Computed values

formula & space group & functional & result \\
\hline
Hf6Fe5Ir & Cmmm & r2SCAN & theoretical band-gap energy 0.00 eV \\
LaIr4Zn & P-6m2 & r2SCAN & modulus of rigidity (G) 87.1 GPa; elastic modulus (E) 230 GPa; lateral contraction ratio ν 0.32; D_calc 15.3 g/cm³; K 211 GPa; universal anisotropy index A^U 0.20 \\
Eu3Pt2 & No. 148 & r2SCAN & Eu spin moment magnitude (with SOC) 6.74 μ_B; net spin moment with SOC 21.15 μB per formula unit \\
Ba2In3Pt4Sb & No. 115 & r2SCAN & 450 nm reflectance 47 %; 550 nm reflectance 61 %; 633 nm reflectance 65 %; 650 nm reflectance 65 % \\
GaInScZr & No. 99 & r2SCAN & ρλ along the worst axis 25.6 ×10⁻¹⁶ Ω m²; spin polarization P of the electric current 2 % \\
Ir13Si9Y4 & No. 59 & r2SCAN & mean Y Bader volume 14.0 Å^3; mean Ir Bader volume 20.4 Å^3; mean Si Bader volume 9.6 Å^3 \\
Cs2GeS4 & No. 12 & r²SCAN+rVV10 & electron effective mass m_e* along the b direction 0.52 mₑ; m_e* (14° from c*) 1.7 mₑ; conduction-band effective mass at 14° from the a axis 3.2 mₑ \\
Rh3Y4Zn & No. 123 & r2SCAN & zz component of the Y electric-field-gradient tensor in its principal axis system 1.69 ×10²¹ V/m²; yttrium electric field gradient (EFG) asymmetry parameter 0.50; zz component of the Zn electric-field-gradient tensor in its principal axis system 0.35 ×10²¹ V/m²; zinc electric field gradient (EFG) asymmetry parameter 0.00; magnitude of the Zn quadrupole coupling constant 1.02 MHz; maximum zinc nuclear quadrupole resonance (NQR) frequency 0.307 MHz \\
molybdenum iron boride & No. 127 & r2SCAN & zz component of the B electric-field-gradient tensor in its principal axis system -0.26 ×10²¹ V/m²; boron electric field gradient (EFG) asymmetry parameter 0.22; magnitude of the B quadrupole coupling constant 0.257 MHz; maximum boron nuclear quadrupole resonance (NQR) frequency 0.129 MHz \\
La4PdPt3 & No. 25 & r2SCAN & 5d-projected electron count per Pt site in the occupied bands 8.9; occupied Pt 5d band centre relative to E_F -3.41 eV \\
B2NiO6Pd & No. 148 & r²SCAN+U & magnitude of the B quadrupole coupling constant 2.66 MHz; maximum boron nuclear quadrupole resonance (NQR) frequency 1.33 MHz; zz component of the O electric-field-gradient tensor in its principal axis system -11.3 ×10²¹ V/m²; oxygen electric field gradient (EFG) asymmetry parameter 0.80; magnitude of the O quadrupole coupling constant 7.02 MHz; maximum oxygen nuclear quadrupole resonance (NQR) frequency 1.92 MHz \\
Au2InZr2 & No. 127 & r2SCAN & 450 nm reflectance 53 %; 550 nm reflectance 54 %; 633 nm reflectance 53 %; 650 nm reflectance 54 % \\